Computed values

gaseous Hf(CF3)(OMe)3, name: trimethoxo(trifluoromethyl)hafnium / B2GP-PLYP-D3(BJ)//ωB97X-D3(BJ) (remark: not checked against measurements; the ion is at best metastable) / anion vertical detachment energy: 1.33 eV
gaseous C2F4, name: tetrafluoroethylene / r2SCAN-D4//ωB97X-D3(BJ) (remark: not checked against measurements; the ion is at best metastable) / anion vertical detachment energy: 1.69 eV
gaseous PtH2, name: platinum dihydride / B2GP-PLYP-D3(BJ)//ωB97X-D3(BJ) (remark: not checked against measurements; spin-contaminated) / anion vertical detachment energy: 2.01 eV
gaseous ReI, name: rhenium monoiodide / ωB97M-V//ωB97X-D3(BJ) (remark: not checked against measurements; probably a little low, as the bonds to iodine come out too short) / anion vertical detachment energy: 2.13 eV
gaseous TaClBr2, name: dibromochlorotantalum / B2GP-PLYP-D3(BJ)//ωB97X-D3(BJ) (remark: not checked against measurements) / anion vertical detachment energy: 1.78 eV
gaseous RuOCl2, name: dichlorooxoruthenium / r2SCAN-D4//ωB97X-D3(BJ) (remark: not checked against measurements) / anion vertical detachment energy: 2.88 eV
gaseous ReS, name: rhenium monosulfide / ωB97M-V//ωB97X-D3(BJ) (remark: not checked against measurements; includes a large, rough spin-orbit shift) / anion vertical detachment energy: 2.31 eV
gaseous CHClI2, name: chlorodiiodomethane / r2SCAN-D4//ωB97X-D3(BJ) (remark: not checked against measurements; not a one-electron transition, so may not be a spectrum's first strong band) / anion vertical detachment energy (the anion is in loosely held pieces): 3.22 eV
gaseous ZrF2(OH)2, name: difluorodihydroxozirconium / r2SCAN-D4//ωB97X-D3(BJ) (remark: not checked against measurements; the ion is at best metastable) / anion vertical detachment energy: 1.19 eV
gaseous ZnCl(dmp), name: chloro(3-dimethylaminopropyl)zinc / r2SCAN-D4//ωB97X-D3(BJ) (remark: not checked against measurements; the ion is at best metastable) / anion vertical detachment energy: 0.95 eV
gaseous OsMe4, name: tetramethylosmium / ωB97M-V//ωB97X-D3(BJ) (remark: not checked against measurements; spin-contaminated) / anion vertical detachment energy: 1.38 eV
gaseous Zr(OiPr)2, name: diisopropoxozirconium / PBE0-D3(BJ)//ωB97X-D3(BJ) (remark: not checked against measurements) / anion vertical detachment energy: 0.60 eV
gaseous BCl2(NHMe), name: dichloro(methylamino)borane / ωB97M-V//ωB97X-D3(BJ) (remark: not checked against measurements; the ion is at best metastable) / anion vertical detachment energy: 0.60 eV
gaseous WCp(CO), name: carbonyl(cyclopentadienyl)tungsten / PBE0-D3(BJ)//ωB97X-D3(BJ) (remark: not checked against measurements; a ground state's spin is unsure; not a one-electron transition, so may not be a spectrum's first strong band; the ion may have a lower form) / anion vertical detachment energy: 1.04 eV
gaseous SiI(NMe2)3, name: tris(dimethylamino)iodosilane / B2GP-PLYP-D3(BJ)//ωB97X-D3(BJ) (remark: not checked against measurements; the ion is at best metastable) / anion vertical detachment energy: 1.71 eV
gaseous HfF4(NH3), name: amminetetrafluorohafnium / CCSD(T)//ωB97X-D3(BJ) (remark: not checked against measurements; the ion is at best metastable) / anion vertical detachment energy (the anion is in loosely held pieces): 2.32 eV